First-principles data

1. CdGeN₂ (I-42d), (110) facet, 6.9 Å film: PBEsol surface energy σ 1.58 J m⁻²